V_O near the a-SiO$_2$/a-InGaZnO$_4$ interface (at a depth of 0.1 Å in amorphous SiO$_2$ from interface 2, with 2 In and 1 Si nearest neighbors) was studied in HSE06 hybrid DFT (remark: one site in one model; a nearby site is lower; a lower state of another sort isn't counted; this method missed its lab check), where its transition level above valence band of amorphous InGaZnO4 (+2/0) equals 1.96 eV, its transition level below conduction band of amorphous InGaZnO4 (+2/0) equals 0.67 eV, its transition level above valence band of amorphous SiO2 (+2/0) equals 3.11 eV and its transition level below conduction band of amorphous SiO2 (+2/0) equals 4.36 eV.
Within r2SCAN meta-GGA, N on O's site near the interface of amorphous Al2O3 on amorphous InGaZnO4 (6.5 Å into the amorphous InGaZnO4 from interface 1) (remark: one site in one model; a metastable level in HSE06; the glass itself may hold the carrier; the same calculation in HSE06 missed its lab check) is found to have a transition level above valence band of amorphous InGaZnO4 (0/-1) of 0.67 eV.